First-principles data

* bare Ir(111), W atom (in Cl3W; bonded to 3 Cl, and to 4 Ir of the surface) of the adsorbed product of the step WCl4* → WCl3* + Cl* (earlier: WCl5 dissociates at its bond to Cl), coverage 0.98 per nm²: PBEsol ΔSCF on r2SCAN+rVV10 geometries (remark: not checked against measurements; the product may have lower forms; less sure for a transition metal in a compound) core-level W 4f7/2 binding-energy shift (relative to W bonded to 6 F in gaseous WF6, after adding the adsorbate-free surface's work function) -7.27 eV
* magnesium oxide (MgO), Sb-for-Mg substitution (Sb_Mg), q = -1, no scattering by free electrons or holes: r2SCAN + T-matrix and Boltzmann transport (remark: this method missed its lab check on dopants that give free carriers; the defect's scattering is probably a little low; may not be converged in the phonon mesh) threshold defect concentration (lowering the lattice thermal conductivity at 300 K by 10%) 4.3e+18 cm⁻³, threshold defect concentration (lowering the lattice thermal conductivity at 300 K by 50%) 7.9e+19 cm⁻³